Computed values

We ran a mean-field microkinetic model on RPBE//rev-vdW-DF2 (worse than guessing on published processes) on thermal atomic layer deposition of Mo on the (110) face of molybdenum from dicarbonyl(η5-cyclopentadienyl)nitrosylmolybdenum and then H2O2 (doses: 10 Pa for 2 s then 100 Pa for 10 s, with 5 s purges) (remark: this model missed its lab check; the model has no sink for the precursor's carbon, so any that stays limits growth; saturation is unsure, as dense layers rebuild the surface; no growth of Mo, with solid Mo4O11 favoured; that may be false, as this functional puts deposition too far uphill) and found that its net growth per cycle (GPC) of Mo at 100 °C is 0.00 atoms/nm² and its net growth per cycle (GPC) of Mo at 200 °C is 0.00 atoms/nm².